Computed values

compound, system, functional, remark, gas-phase electronic part of the Gibbs energy barrier at 25 °C [kJ/mol], continuum solvation part of the Gibbs energy barrier at 25 °C [kJ/mol], zero-point part of the Gibbs energy barrier at 25 °C [kJ/mol], thermal enthalpy part of the Gibbs energy barrier at 25 °C [kJ/mol], entropic (-TΔS) part of the Gibbs energy barrier at 25 °C [kJ/mol]
aqueous cleavage of the Hf-O bond of Hf(OH)3-OTi(OH)3 (a cluster model of doped or mixed HfO2) by H2O2 (keeping its O-O bond), "3 additional explicit water molecules, 1 M etchant, pathway in which the metal first binds the incoming group", ωB97M-V/SMD//B3LYP-D4, "this method missed its lab check; the metal has fewer neighbors than in many solids, so may react far more easily than its film; the metal may hold too few waters; ωB97M-V's barriers on metals are below measured ones; forms with a further bridge, which can be much lower, were left out", 56.0, 19.9, -2.7, -4.3, 7.9
the aqueous cleavage of the Si-N bond of Si(NH2)2F-NHSiH3 (a cluster model of silicon nitride) by water, "4 further explicit waters, in pure water, associative path", ωB97M-V/SMD//B3LYP-D4, this method missed its lab check; ωB97M-V's Si-N barriers are far below those from measured etch rates, -19.1, 9.1, 13.0, -6.1, 62.3
water attack facilitated by H₃PO₄(aq) on the SiN_x model cluster Si(NH₂)(OH)₂-NH₂ with rupture of the Si–N bond, "associative pathway, 3 additional explicit waters, etchant concentration 1 mol/L", ωB97M-V/SMD//B3LYP-D4, this method missed its lab check; ωB97M-V's Si-N barriers are far below those from measured etch rates, -28.2, 72.1, -11.8, 1.0, -2.6
cleavage of the Si–O bond in the Ga silicate model cluster Si(OH)₃-OGa(OH)₂(H₂O) by aqueous HF, "associative pathway, 3 additional explicit waters, etchant concentration 1 mol/L", ωB97M-V/SMD//B3LYP-D4, "this method missed its lab check; the metal has fewer neighbors than in many solids, so may react far more easily than its film; the metal may hold too few waters; forms with a further bridge, which can be much lower, were left out", 52.4, -2.9, -4.5, -3.9, 8.6
the aqueous cleavage of the Si-F bond of Si(OSiH3)3-F (a cluster model of fluorinated SiO2) by H3PO4, "3 further explicit waters, etchant at 1 mol/L, associative path", ωB97M-V/SMD//B3LYP-D4, this method missed its lab check, -83.8, 76.9, 9.8, -8.2, 78.4
"breaking of the Si-Sn bond in a cluster model of SiGeSn, SiH₃-SnH₃, on reaction with F⁻ in the aqueous phase", "associative pathway, 3 additional explicit waters, etchant concentration 1 mol/L", ωB97M-V/SMD//B3LYP-D4, this method missed its lab check, -69.9, 82.8, -1.9, -2.6, 53.4
oxidative attack of H₂O₂ on the Ga–N bond of the GaCl₂(H₂O)–NH₂ cluster model of GaN in water, "3 extra explicit H2O, [etchant] = 1 M, multistep oxidation pathway", ωB97M-V/SMD//B3LYP-D4, "this method missed its lab check; probably too high, as this functional overestimates saddles with a long O-O bond; the metal has fewer neighbors than in many solids, so may react far more easily than its film; the metal may hold too few waters; ωB97M-V's barriers on metals are below measured ones", 12.3, 100.1, -1.1, -0.2, 54.4
cleavage of the Ge-H bond in GeH₃-H by aqueous F⁻, "1 M etchant, +3 explicit H2O, direct reaction, no adduct formed", ωB97M-V/SMD//B3LYP-D4, this method missed its lab check; ωB97M-V's barriers for Ge and SiGe are far above those from measured etch rates, 82.7, 46.2, -1.5, -1.3, 44.5
wet-etch step in which aqueous F⁻ breaks the Ge-H bond of the germanium model cluster GeH(GeH₃)₂-H, "1 M etchant, +2 explicit H2O, direct reaction, no adduct formed", ωB97M-V/SMD//B3LYP-D4, this method missed its lab check; ωB97M-V's barriers for Ge and SiGe are far above those from measured etch rates, 60.8, 58.7, -3.1, 0.7, 48.2
the aqueous cleavage of the Ga-O bond of GaF2(H2O)-OGa(OH)2(H2O) (a cluster model of Ga2O3) by F⁻, "3 further explicit waters, etchant at 1 mol/L, a path on which the metal first binds the new group", ωB97M-V/SMD//B3LYP-D4, "this method missed its lab check; the metal has fewer neighbors than in many solids, so may react far more easily than its film; the metal may hold too few waters; ωB97M-V's barriers on metals are below measured ones; forms with a further bridge, which can be much lower, were left out", 26.2, 7.7, -2.1, -0.8, 0.5
Ti-N bond breaking by aqueous HCl etchant on surface-oxidized Ti nitride (surface cluster model Ti(OH)₃-NHTi(OH)₃), "pathway with the new ligand coordinating to the metal first, 3 additional explicit waters, preformed etchant complex at 1 mol/L", ωB97M-V/SMD//B3LYP-D4, "this method missed its lab check; the metal has fewer neighbors than in many solids, so may react far more easily than its film; the metal may hold too few waters; ωB97M-V's barriers on metals are below measured ones; forms with a further bridge, which can be much lower, were left out", -16.4, 43.9, -13.1, -0.6, 2.9
the aqueous cleavage of the Si-O bond of Si(OH)2F-OSi(OH)3 (a cluster model of SiO2) by NH2O⁻, "3 further explicit waters, etchant at 1 mol/L, associative path", ωB97M-V/SMD//B3LYP-D4, this method missed its lab check, 77.1, -13.3, -5.8, 1.4, -4.1
HF₂⁻-induced Si–O bond scission in Si(CH₃)(OH)₂–OSi(OH)₃ (low-k OSG cluster model) in aqueous solution, "associative pathway, 3 additional explicit waters, etchant concentration 1 mol/L", ωB97M-V/SMD//B3LYP-D4, this method missed its lab check, -111.2, 79.9, 15.4, -5.9, 66.8
HCl-induced splitting of GaCl₂(H₂O)-NH₂ (GaN model cluster) at its Ga–N bond under aqueous conditions, "pathway with the new ligand coordinating to the metal first, 3 additional explicit waters, preformed etchant complex at 1 mol/L", ωB97M-V/SMD//B3LYP-D4, "this method missed its lab check; the metal has fewer neighbors than in many solids, so may react far more easily than its film; the metal may hold too few waters; ωB97M-V's barriers on metals are below measured ones", 47.0, 7.7, -6.6, -2.0, 3.5
aqueous-phase Ge-H cleavage reaction between HF and the Ge(SiH₃)₂F-H cluster representing SiGe, "associative pathway, 3 additional explicit waters, etchant concentration 1 mol/L", ωB97M-V/SMD//B3LYP-D4, this method missed its lab check; ωB97M-V's barriers for Ge and SiGe are far above those from measured etch rates, 106.2, -26.3, -5.6, 2.4, 46.0
aqueous oxidation of the Si-Si bond of SiH-Si under the dimer of a nine-atom cage cut from Si(100) and capped with H (a cluster model of silicon) by H2O2, "3 extra explicit H2O, [etchant] = 1 M, multistep oxidation pathway", ωB97M-V/SMD//B3LYP-D4, this method missed its lab check, 70.1, 12.3, -3.7, -1.3, 54.9
zirconium silicate model compound Si(OH)₃-OZr(OH)₃ undergoing Si–O cleavage by OH⁻ in aqueous medium, "associative pathway, 3 additional explicit waters, etchant concentration 1 mol/L", ωB97M-V/SMD//B3LYP-D4, "this method missed its lab check; the metal has fewer neighbors than in many solids, so may react far more easily than its film; the metal may hold too few waters; forms with a further bridge, which can be much lower, were left out", 78.3, 4.0, -5.1, 0.7, -1.4
reaction of Si(OH)₃–N(CH₃)₂ (model compound for SiCN) with HF and the H₃O⁺ ion that cleaves the Si–N linkage in water, associative route in 1 M pre-associated etchant with 3 extra explicit solvent waters, ωB97M-V/SMD//B3LYP-D4, this method missed its lab check; ωB97M-V's Si-N barriers are far below those from measured etch rates, 79.2, -39.6, -6.6, -0.2, -0.3
oxidation of the Ge–Si bond in the SiGe cluster model Ge(SiH₃)₂F-SiH₃ by HO₂⁻ in water, "3 extra explicit H2O, [etchant] = 1 M, multistep oxidation pathway", ωB97M-V/SMD//B3LYP-D4, this method missed its lab check; ωB97M-V's barriers for Ge and SiGe are far above those from measured etch rates, 15.5, 35.0, -7.4, 0.9, -4.4
aqueous cleavage of the Si-O bond of Si(OH)3-OPO(OH)2 (a cluster model of phosphosilicate glass) by HF with H3O⁺, associative route in 1 M pre-associated etchant with 3 extra explicit solvent waters, ωB97M-V/SMD//B3LYP-D4, this method missed its lab check, -110.4, 65.9, 15.9, -4.4, 64.8
"breaking of the Si-O bond in a cluster model of SiO₂, SiF₃-OSi(OH)F₂, on reaction with F⁻ in the aqueous phase", "associative pathway, 3 additional explicit waters, etchant concentration 1 mol/L", ωB97M-V/SMD//B3LYP-D4, this method missed its lab check, 124.0, -93.1, 1.0, -3.5, 10.6
aqueous cleavage of the Ge-O bond of GeH2(GeH3)-OH (a cluster model of germanium) by HF2⁻, "associative pathway, 3 additional explicit waters, etchant concentration 1 mol/L", ωB97M-V/SMD//B3LYP-D4, "this method missed its lab check; rough, as its top isn't a saddle", -3.3, 5.7, 4.9, 2.5, 45.0
H₃PO₄-assisted hydrolysis of the Si–O bond in Si(CH₃)(OH)₂-OSi(OH)₃ (a low-k organosilicate cluster model) in aqueous solution, "1 M etchant, +3 explicit H2O, direct reaction, no adduct formed", ωB97M-V/SMD//B3LYP-D4, this method missed its lab check, -56.1, 65.4, 11.4, -6.3, 71.4
aqueous cleavage of the Si-N bond of Si(OH)3-N(SiH3)2 (a cluster model of silicon nitride) by water (helped by NH4⁺), "associative pathway, 3 additional explicit waters, etchant concentration 1 mol/L", ωB97M-V/SMD//B3LYP-D4, this method missed its lab check; ωB97M-V's Si-N barriers are far below those from measured etch rates, -18.9, 52.1, 4.6, -5.4, 66.7
splitting of the silicon model compound SiH₂(OH)-Si(SiH₃)₃ at the Si-Si bond by the OH⁻ anion in water, "associative pathway, 3 additional explicit waters, etchant concentration 1 mol/L", ωB97M-V/SMD//B3LYP-D4, this method missed its lab check, 32.3, 19.7, -2.2, -5.7, 15.1
H₃PO₄-mediated Si–O bond hydrolysis in Si(OSiH₃)₂(OCH₃)–OSiH₃ (SiO₂ cluster model) in water, "associative pathway, 3 additional explicit waters, etchant concentration 1 mol/L", ωB97M-V/SMD//B3LYP-D4, this method missed its lab check, 109.9, -80.7, 10.2, -5.9, 70.8
the aqueous cleavage of the V-O bond of VO(OH)2-OVO(OH)2 (a cluster model of V2O5) by F⁻, "3 further explicit waters, etchant at 1 mol/L, a path on which the metal first binds the new group", ωB97M-V/SMD//B3LYP-D4, "this method missed its lab check; the metal has fewer neighbors than in many solids, so may react far more easily than its film; the metal may hold too few waters; ωB97M-V's barriers on metals are below measured ones; forms with a further bridge, which can be much lower, were left out", 38.8, -1.6, -3.2, 0.6, -1.3
the aqueous cleavage of the Si-O bond of Si(OH)3-OH by HF, "2 further explicit waters, etchant at 1 mol/L, associative path", ωB97M-V/SMD//B3LYP-D4, this method missed its lab check, -13.6, 15.3, 11.4, -4.6, 57.1
OH⁻-induced splitting of the Sn–O bond in a water-solvated tin silicate cluster (Sn(OH)₃-OSi(OH)₃), "with 3 extra water molecules treated explicitly, 1 mol L⁻¹ etchant, via hydrolysis", ωB97M-V/SMD//B3LYP-D4, "this method missed its lab check; rough, as its top isn't a saddle; the metal has fewer neighbors than in many solids, so may react far more easily than its film; the metal may hold too few waters; ωB97M-V's barriers on metals are below measured ones; forms with a further bridge, which can be much lower, were left out", 0.4, 33.6, 0.8, -4.1, 7.7
aqueous cleavage of the Si-H bond of Si(BH3⁻)(SiH3)(OH)-H (a cluster model of silicon with boron) by HF2⁻, "1 M etchant, +3 explicit H2O, direct reaction, no adduct formed", ωB97M-V/SMD//B3LYP-D4, this method missed its lab check; continuum solvation is poor at so high a charge, 301.9, -252.2, -1.2, 3.8, 43.6
aqueous cleavage of the Ge-O bond of Ge(GeH3)3-OH (a cluster model of germanium) by H2O2 (keeping its O-O bond), "associative pathway, 3 additional explicit waters, etchant concentration 1 mol/L", ωB97M-V/SMD//B3LYP-D4, this method missed its lab check, 17.8, 27.8, -2.0, -4.7, 65.5
neutral hydrolysis of the Si-O bond in the silicon oxynitride cluster model SiF₃-OSi(NH₂)₃ in water, "neat H₂O, associative path, 3 added explicit H₂O", ωB97M-V/SMD//B3LYP-D4, this method missed its lab check; a lower path may exist, 57.3, 13.4, -16.4, -2.2, 4.5